First-principles data

compound; symmetry; functional; optical absorption per unit volume of a small spherical particle in water between 400 and 700 nm [μm²/μm³]; optical absorption per unit volume of a small spherical particle in water between 700 and 1350 nm [μm²/μm³]
CaMgGa; Pnma; DFT (r2SCAN); 18; 5.6
Ba₂CuZn₃Ge₄; P-4m2; DFT (r2SCAN); 15; 8.0
Y₃Pd₂Al₉; Immm; DFT (r2SCAN); 13; 3.9
Y₃Au₂Zn₄; C2/m; DFT (r2SCAN); 31; 5.2
LaAu₅Ge₂; Immm; DFT (r2SCAN); 17; 5.9
In₈Bi₃; C2/m; r2SCAN+rVV10; 6.5; 2.0
La₄ZnIn₃; P4/mmm; DFT (r2SCAN); 18; 4.4
SnSb₂Te₃; P-3m1; r2SCAN+rVV10; 8.3; 2.6
CaLa₂Cu₉; R-3m; DFT (r2SCAN); 21; 3.7
Y₄Cu₃Ag; Pmmm; DFT (r2SCAN); 31; 6.6
Mg₂Rh₂Ga; P4/mbm; DFT (r2SCAN); 20; 3.8
Zr₃Cu₄Ge₆; I4/mmm; DFT (r2SCAN); 14; 4.1
La₇Co₂In₂; Cmmm; DFT (r2SCAN); 16; 5.5
Ba6Bi2ON; Fm-3m; r2SCAN+rVV10; 8.6; 8.9
BaMg₃Zn₂; C2/m; DFT (r2SCAN); 19; 4.6
ScPd₈Ga₂; C2/m; DFT (r2SCAN); 17; 5.1
VRuAg₂; P4/nmm; DFT (r2SCAN); 13; 3.6
Ag3In; P63/mmc; DFT (r2SCAN); 21; 1.5
Sc₂SbSe; P-6m2; DFT (r2SCAN); 15; 8.1
La3Ni3Bi4; I-43d; DFT (r2SCAN); 11; 6.3
Th₃Ir₂Ge₄; C2/m; DFT (r2SCAN); 12; 5.5
Mn₃Ni; P4/mmm; DFT (r2SCAN); 15; 8.5
LaCu₅Ga₇; Imm2; DFT (r2SCAN); 11; 3.4
Zr₂S₃; P2₁/m; DFT (r2SCAN); 16; 9.9